At the r2SCAN level, SnCu2Pd5 (I4/mmm, #139) shows an interband ε_2 at 3 eV of 11 and an interband ε_2 at 5 eV of 5.8.